Q: What does BEEF-vdW give for MgCdO₂ (Pmmn)?
A: The calculated electronic band gap is 1.09 eV.

Q: What does HLE17 give for α-CF₄?
A: The calculated electronic band gap is 11.47 eV.

Q: What does r2SCAN give for In₃Al₂P₃Sb₂ (Imm2)?
A: The calculated electronic band gap is 0.89 eV.

Q: What does WC give for LaLuP₂ (R3̄m) (P2/m ordered phase, 50% dissimilar pairs)?
A: The calculated electronic band gap is 0.00 eV.

Q: What does DD-r²SCANH give for C2H12Ga2N2 (P21/c) (+1.5% shear strain between [001] and [010])?
A: The calculated electronic band gap is 7.83 eV.

Q: What does r²SCAN50 give for In₆AlSb₇ (R3m)?
A: The calculated electronic band gap is 2.23 eV.

Q: What does HSEsol give for SnSe₂ (R3̄m)?
A: The calculated electronic band gap is 0.88 eV.
In experiments on SnSe2 (phase not stated), the band gap is 1.0 eV (indirect, bulk).

Q: What does HSE06 give for Au₅NiBi (P4/mmm)?
A: The calculated electronic band gap is 0.00 eV.

Q: What does PBEsol+D3(BJ) give for a 2D form of BiSbTe₃ (+4% uniaxial strain along the shortest lattice vector)?
A: The calculated electronic band gap is 0.52 eV.

Task: estimate the revTPSS result for tetragonal CsAuBr₃ perovskite (biaxially strained by -1.6% in the (001) plane).
Answer: calculated electronic band gap 0.44 eV
Experimentally, unstrained CsAuBr3 (I4/mmm) has a band gap of 1.6 eV.

Q: What does optPBE-vdW give for Ni₂PdSn₄ (R3̄m)?
A: The calculated electronic band gap is 0.00 eV.

Q: What does rVV10+SOC give for C₁₄H₁₀Br₄FeS₉ (P1̄) (2 GPa)?
A: The calculated electronic band gap is 0.00 eV.

Task: estimate the DD-PBE0 result for C₁₁H₁₅CuCl₂N₂O₂ (P1).
Answer: calculated electronic band gap 2.55 eV

Q: What does OFR2 give for TiWS₂Se₂ (P3̄m1) (+1% equibiaxial strain in (0001), other strain components zero)?
A: The calculated electronic band gap is 0.00 eV.

Q: What does HSE06 give for NaAuC2 (P4/mmm) (+2% biaxial strain in the (001) plane, other dimensions held)?
A: The calculated electronic band gap is 2.25 eV.

Q: What does r2SCAN give for Pb4HgTe5 (I4/mmm) (+2% biaxial strain in the (001) plane, other dimensions held)?
A: The calculated electronic band gap is 0.00 eV.

Task: estimate the HISS result for InGaCrAlO₆ (R3) (parallel spins).
Answer: calculated electronic band gap 5.26 eV

Task: estimate the PBEsol result for HfCoSn (P-62m).
Answer: calculated electronic band gap 0.00 eV

Task: estimate the HSE06 result for CaBiSe₂Br (C2/m) (biaxially strained by +1.5% in the (001) plane).
Answer: calculated electronic band gap 2.21 eV

Task: estimate the r2SCAN result for MgYCu₂ (P6₃/mmc) (10 GPa).
Answer: calculated electronic band gap 0.00 eV

Task: estimate the SCAN result for TiZr₂S₂Se₄ (P3m1) (0.5 GPa).
Answer: calculated electronic band gap 0.24 eV

Task: estimate the DD-r²SCANH result for RbMnSb (P4/nmm).
Answer: calculated electronic band gap 1.64 eV

Q: What does LAK give for Sr2MnNbO6 (Fm-3m) (started as Fm-3m)?
A: The calculated electronic band gap is 0.00 eV.

Q: What does HISS give for Ni₇PtSn₈ (P3̄m1) (-1.5% strain applied along the [11̄00] axis)?
A: The calculated electronic band gap is 0.00 eV.